Calculated properties

BaSm2S4 (space group Pnma) (at 300 K) was studied in r2SCAN+rVV10, where its upper cut-off frequency enclosing 50% of the integrated spectral thermal conductivity κ(ω) equals 43 cm^-1 and its upper cut-off frequency enclosing 90% of the integrated spectral thermal conductivity κ(ω) equals 101 cm^-1. Within r2SCAN+SOC, holes in Ba2Pt3O8 (space group C2/m, monoclinic) (remark: The undoped crystal's own electrons and holes change the coefficient by 10 μV/K or more up to 10¹⁸ per cm³ at 900 K, and the second set's often at heavier doping and lower temperature too. Those values hang on the gap, and on giving electrons and holes the same relaxation time. r2SCAN usually makes a gap too narrow. HSE06 gives these bands a gap of 2.56 eV) is found to have a maximum power factor per unit relaxation time (PF/τ) at 300 K of 7.5 ×10¹⁰ W/(m K² s), a maximum power factor per unit relaxation time (PF/τ) at 600 K of 15 ×10¹⁰ W/(m K² s) and a maximum power factor per unit relaxation time (PF/τ) at 900 K of 18 ×10¹⁰ W/(m K² s). Within r2SCAN, Cu2GaAlSe4 (space group I-42m, tetragonal) (T/K = 300) is found to have a median phonon mean free path for heat conduction of 150 nm, a thermal-conductivity-weighted median phonon group velocity of 2.4 km s⁻¹ and a median lifetime of the phonons responsible for heat conduction of 56 ps. Within r2SCAN+SOC, holes in Ba2YAg5S6 (space group C2/m, monoclinic) is found to have a thermopower at 300 K for a doping level of 1e+18 cm⁻³ of 502 μV K⁻¹, a thermopower at 300 K for a doping level of 1e+19 cm⁻³ of 307 μV K⁻¹, a thermopower at 300 K for a doping level of 1e+20 cm⁻³ of 133 μV K⁻¹ and a thermopower at 300 K for a doping level of 1e+21 cm⁻³ of 42 μV K⁻¹. Within HSE06+SOC, holes in Sr5Si3 (space group I4/mcm, tetragonal) is found to have a thermopower at 300 K for a doping level of 1e+18 cm⁻³ of 41 μV K⁻¹, a thermopower at 300 K for a doping level of 1e+19 cm⁻³ of 43 μV K⁻¹, a thermopower at 300 K for a doping level of 1e+20 cm⁻³ of 57 μV K⁻¹ and a thermopower at 300 K for a doping level of 1e+21 cm⁻³ of 16 μV K⁻¹. Within r2SCAN, Cu2GaBS4 (space group I-4) (at 300 K) is found to have an upper cut-off frequency enclosing 50% of the integrated spectral thermal conductivity κ(ω) for 100 nm grains of 61 cm^-1 and an upper cut-off frequency enclosing 90% of the integrated spectral thermal conductivity κ(ω) for 100 nm grains of 98 cm^-1. InGeMoO6 (space group P42nm) was studied in r2SCAN+U and HSE06, where its static k value equals 31.1. Within HSE06, Hf2(AsO4)2(SO4) (space group Cc, monoclinic) is found to have an ε∞ of 2.66, a refraction index of 1.63, an optical anisotropy Δn of 0.024, a below-gap reflectance of 0.058 and an electronic polarizability of 23.5 Å³ per formula unit. Within r2SCAN+rVV10, Sr6N2Te3 (space group I4/mmm, tetragonal) is found to have a volume of 30.5 Å3/atom. Pt5TlAs (space group P4/mmm, tetragonal) was studied in HSE06+SOC, where its undoped Seebeck coefficient at 300 K equals -2 μV K⁻¹, its undoped Seebeck coefficient at 600 K equals -3 μV K⁻¹ and its undoped Seebeck coefficient at 900 K equals -5 μV K⁻¹. BaSi6N8 (space group Imm2) was studied in r2SCAN, where its ε∞ equals 4.43, its ionic dielectric constant ε_ion equals 6.24, its refraction index equals 2.10, its optical anisotropy Δn equals 0.050, its below-gap reflectance equals 0.127 and its electronic polarizability equals 22.9 Å³ per formula unit. Within r2SCAN+U+rVV10, CsW3Cl9 (space group P-3) (at 300 K) is found to have an a-axis phonon thermal conductivity κph of 0.69 W m⁻¹ K⁻¹, a lattice thermal conductivity along the b axis of 0.69 W m⁻¹ K⁻¹ and a c-axis lattice thermal conductivity of 0.57 W m⁻¹ K⁻¹.